Computed values

With HSE, we obtain for substitutional B on the C site near the SiO$_{2}$/4H-SiC(11-20) interface (2.2 Å into the 4H-SiC from interface 1) (remark: one site in one model; a metastable level; includes a wider rearrangement of the stack; this method missed its lab check) an E(+1/0) − E$_{V}$ in terms of the 4H-SiC valence band edge of 1.24 eV and an E(0/-1) − E$_{V}$ in terms of the 4H-SiC valence band edge of 1.00 eV.